DFT results

Zr3AuAl3Si2 (P-62m) was studied in GGA-PBEsol, where its density equals 6.576 g/cm³, its mean distance to the nearest neighbour equals 2.641 Å, its lattice constant a equals 6.835 Å, its lattice constant c equals 3.793 Å and its mean distance from the Au site to its 9 nearest neighbours equals 2.662 Å.

rhombohedral SnGeBi2Te5 (R3m, No. 160) (+2.4% uniaxial strain along [1-100], other dimensions held) was studied in r²SCAN0, where its calculated smallest direct gap equals 0.909 eV.

Within r²SCAN, hexagonal Hf2ScN (hafnium scandium nitride) (P63/mmc, No. 194) (+1.2% uniaxial strain along [11-20]) is found to have a density of states within about 0.2 eV of the Fermi level of 0.808 states/eV per atom, an energy relative to the unstrained cell of 1.751 meV/atom and a uniaxial stress, positive in tension of 2.660 GPa.

rhombohedral V4SeS7 (R3m, No. 160) was studied in rVV10, where its bulk modulus equals 42 GPa.

Within LDA, LaYO2BrI (Imm2) is found to have a calculated band gap of 3.49 eV.

tetragonal BaCaGa intermetallic (P4/nmm, No. 129) was studied in PET-OMAD-S (machine-learned potential), where its formation energy equals -0.29 eV/atom.

tetragonal K2SrSnTe4 (potassium strontium tin telluride) (I-42m, No. 121) (+0.75% uniaxial strain along [100]) was studied in GGA-PBEsol, where its calculated smallest direct gap equals 0.844 eV.

Within vdW-DF2, monoclinic Ag4Ge2Te5S (Cm, No. 8) is found to have an energy of mixing from Ag2GeS3 and Ag2GeTe3 in the Cmc21 structure of 16.5 meV/atom.